tetragonal SrNi4Ga2 intermetallic (space group I4/mcm), (101) surface plane, slab thickness = 13.1 Å | r2SCAN meta-GGA | mean distance to the nearest neighbour: 2.456 Å | distance between the film's outermost nuclei: 12.33 Å | shortest distance between two atoms: 2.281 Å
orthorhombic LaRhIn2 intermetallic (space group Cmcm), (001) surface plane, slab thickness = 7.9 Å | r2SCAN meta-GGA | mean distance to the nearest neighbour: 2.705 Å | distance between the film's outermost nuclei: 6.920 Å | shortest distance between two atoms: 2.630 Å
monoclinic Sc5NO5(100) (space group C2/m), slab thickness = 14.0 Å | r2SCAN meta-GGA | mean distance to the nearest neighbour: 2.111 Å | distance between the film's outermost nuclei: 12.58 Å | shortest distance between two atoms: 1.993 Å
orthorhombic VB (vanadium monoboride) (space group Pnma), (001) surface plane, slab thickness = 4.3 Å | r2SCAN meta-GGA | mean distance to the nearest neighbour: 1.934 Å | distance between the film's outermost nuclei: 2.973 Å | shortest distance between two atoms: 1.717 Å
tetragonal Sc3Co2Zn intermetallic (space group P4/mmm), (101) surface plane, slab thickness = 5.9 Å | DFT (PBEsol) | mean distance to the nearest neighbour: 2.505 Å | distance between the film's outermost nuclei: 4.795 Å | shortest distance between two atoms: 2.407 Å
orthorhombic Mg6Sn5Bi intermetallic (space group Immm), (001) surface plane, slab thickness = 14.5 Å | r2SCAN meta-GGA (remark: doubtful: the cells may differ in a second way, such as a distortion that only some of them made, so their differences needn't come from the stated change) | mean distance to the nearest neighbour: 3.052 Å | distance between the film's outermost nuclei: 12.38 Å | shortest distance between two atoms: 2.963 Å
Fe2Co2Al7 (space group C2/m), (010) surface, 11.1 Å film | DFT (PBEsol) | mean distance to the nearest neighbour: 2.364 Å | distance between the film's outermost nuclei: 10.11 Å | shortest distance between two atoms: 2.279 Å
In2GaAl2As5 (space group Imm2), (010) surface, 4.1 Å film | HSE06 hybrid DFT | mean distance to the nearest neighbour: 2.444 Å | distance between the film's outermost nuclei: 3.321 Å | shortest distance between two atoms: 2.392 Å
Zr3C2N (space group P-3m1), (10-10) surface, 8.5 Å film | r2SCAN meta-GGA | mean distance to the nearest neighbour: 2.168 Å | distance between the film's outermost nuclei: 7.160 Å | shortest distance between two atoms: 2.071 Å
tetragonal AlB2As3(100) (space group I-4m2), slab thickness = 7.1 Å | r2SCAN meta-GGA | mean distance to the nearest neighbour: 2.128 Å | distance between the film's outermost nuclei: 5.841 Å | shortest distance between two atoms: 2.008 Å
orthorhombic radium palladium oxide (Ra2PdO3) (space group Immm), (001) surface plane, slab thickness = 13.5 Å | r2SCAN meta-GGA | mean distance to the nearest neighbour: 2.295 Å | distance between the film's outermost nuclei: 10.87 Å | shortest distance between two atoms: 2.043 Å
cubic niobium germanide (NbGe) (space group P2_13), (001) surface plane, slab thickness = 12.7 Å | r2SCAN meta-GGA | mean distance to the nearest neighbour: 2.639 Å | distance between the film's outermost nuclei: 11.12 Å | shortest distance between two atoms: 2.614 Å
CaSnS2 (space group P4/nmm), (101) surface, 7.6 Å film | HSE06 hybrid DFT | mean distance to the nearest neighbour: 2.595 Å | distance between the film's outermost nuclei: 7.507 Å | shortest distance between two atoms: 2.562 Å
monoclinic Cd3SeTe2(010) (space group Cc), slab thickness = 6.7 Å | HSE06 hybrid DFT | mean distance to the nearest neighbour: 2.670 Å | distance between the film's outermost nuclei: 5.074 Å | shortest distance between two atoms: 2.597 Å
orthorhombic hafnium niobium iridium oxide (HfNb2IrO8) (space group Cmmm), (010) surface plane, slab thickness = 10.2 Å | r2SCAN meta-GGA | mean distance to the nearest neighbour: 1.986 Å | distance between the film's outermost nuclei: 9.316 Å | shortest distance between two atoms: 1.898 Å
orthorhombic Ti2Co3Al intermetallic (space group Cmmm), (100) surface plane, slab thickness = 6.2 Å | r2SCAN meta-GGA (remark: doubtful) | mean distance to the nearest neighbour: 2.473 Å | distance between the film's outermost nuclei: 4.252 Å | shortest distance between two atoms: 2.397 Å
PdCuZnAl intermetallic, (110)-cut slab, t ≈ 11 Å, outermost Al atoms replaced with Ga | DFT (PBEsol) | mean distance to the nearest neighbour: 2.537 Å | height between the outermost atoms: 8.666 Å | distance from a replaced site to the nearest atom of the rest of the film: 2.550 Å
Ni2Au3CuSn6 (space group P-31m), (11-20) surface, 7.2 Å film | r2SCAN meta-GGA | mean distance to the nearest neighbour: 2.590 Å | distance between the film's outermost nuclei: 5.660 Å | shortest distance between two atoms: 2.558 Å
monoclinic Cd2Zn3SSe4(100) (space group C2), slab thickness = 18.2 Å | HSE06 hybrid DFT | mean distance to the nearest neighbour: 2.432 Å | distance between the film's outermost nuclei: 17.88 Å | shortest distance between two atoms: 2.285 Å
tetragonal platinum gallium silicide (PtGaSi) (space group P4/nmm), (100) surface plane, slab thickness = 10.2 Å | r2SCAN meta-GGA | mean distance to the nearest neighbour: 2.471 Å | distance between the film's outermost nuclei: 8.256 Å | shortest distance between two atoms: 2.374 Å
Mg2Sc2Pd (space group I4/mmm), (110) surface, 4.6 Å film | r2SCAN meta-GGA | mean distance to the nearest neighbour: 2.765 Å | distance between the film's outermost nuclei: 2.267 Å | shortest distance between two atoms: 2.631 Å
hexagonal SrPd2Al intermetallic (space group P6_3/mmc), (10-10) surface plane, slab thickness = 3.8 Å | r2SCAN meta-GGA | mean distance to the nearest neighbour: 2.623 Å | distance between the film's outermost nuclei: 3.522 Å | shortest distance between two atoms: 2.561 Å
monoclinic scandium lead bismuth oxide (ScPb2BiO6) (space group P2_1/c), (010) surface plane, slab thickness = 5.8 Å | HSE06 hybrid DFT | mean distance to the nearest neighbour: 2.068 Å | distance between the film's outermost nuclei: 5.496 Å | shortest distance between two atoms: 1.978 Å
hexagonal Ti3Ni3Ge2Si(10-10) (space group P-62m), slab thickness = 5.3 Å | r2SCAN meta-GGA | mean distance to the nearest neighbour: 2.418 Å | distance between the film's outermost nuclei: 4.142 Å | shortest distance between two atoms: 2.301 Å
Sc4GaN5 (space group Immm), (010) surface, 8.9 Å film | HSE06 hybrid DFT | mean distance to the nearest neighbour: 2.166 Å | distance between the film's outermost nuclei: 6.760 Å | shortest distance between two atoms: 2.126 Å
tetragonal La4Ag3Sn intermetallic (space group I4/mmm), (100) surface plane, slab thickness = 10.8 Å | r2SCAN meta-GGA | mean distance to the nearest neighbour: 3.165 Å | distance between the film's outermost nuclei: 8.331 Å | shortest distance between two atoms: 3.122 Å
rhombohedral manganese germanide (Mn3Ge2) (space group R-3m), (10-11) surface plane, slab thickness = 4.2 Å | DFT (PBEsol) (remark: doubtful) | mean distance to the nearest neighbour: 2.363 Å | distance between the film's outermost nuclei: 3.520 Å | shortest distance between two atoms: 2.320 Å
FeCr2Se4 (space group C2/m), (010) surface, 5.4 Å film | r2SCAN meta-GGA | mean distance to the nearest neighbour: 2.345 Å | distance between the film's outermost nuclei: 4.200 Å | shortest distance between two atoms: 2.067 Å
Sc2Pt4AlGe (space group Amm2), (010) surface, 3.5 Å film | r2SCAN meta-GGA | mean distance to the nearest neighbour: 2.498 Å | distance between the film's outermost nuclei: 3.279 Å | shortest distance between two atoms: 2.467 Å
monoclinic Ni2Ge3O8(110) (space group C2/m), slab thickness = 14.6 Å | HSE06 hybrid DFT | mean distance to the nearest neighbour: 1.863 Å | distance between the film's outermost nuclei: 13.72 Å | shortest distance between two atoms: 1.711 Å
tetragonal CaNbRh2 intermetallic (space group P4/mmm), (110) surface plane, slab thickness = 4.4 Å | r2SCAN meta-GGA | mean distance to the nearest neighbour: 2.639 Å | distance between the film's outermost nuclei: 2.709 Å | shortest distance between two atoms: 2.465 Å
TaNiCu (space group P-6m2), (11-20) surface, 10.3 Å film | r2SCAN meta-GGA | mean distance to the nearest neighbour: 2.476 Å | distance between the film's outermost nuclei: 8.562 Å | shortest distance between two atoms: 2.369 Å